Compound  Symmetry  System  Method  Remark  Result
LiLa2AuO2Te2  P-4m2  -  PBEsol  without LO-TO splitting  highest zone-center phonon 402 cm⁻¹
HfZrS2Te2  P-3m1  +1.5% biaxial strain in the (0001) plane  vdW-DF  -  volume 29 Å³ per atom
Ba₂LaAsO₆  C2/m  -  PBEsol+D3  -  hole mass (harmonic mean over directions) 1.663 m_e
Rb₂PbBrI₃  Immm  -  r2SCAN  -  density 4.037 g/cm³; mean distance to the nearest neighbour 3.238 Å; lattice constant a 5.892 Å; lattice constant b 6.242 Å; lattice constant c 18.76 Å; mean distance from Rb to its 9 nearest neighbours 4.095 Å
InBiSb₂Se₂Te₄  Pm  -  rVV10  doubtful: the gap is so narrow that the bands may be crossed or inverted  calculated smallest direct gap 0.495 eV
Ta₃Mn₂Fe  P4/mmm  -  r2SCAN  without LO-TO splitting  highest zone-center phonon 291 cm⁻¹
La₅ScIn₂N₂  I4/mmm  -  HISS  -  volume 25 Å³ per atom
BaAu₂GaGe  I4̄m2  -1.5% (110) biaxial strain  r2SCAN  -  volume 23 Å³ per atom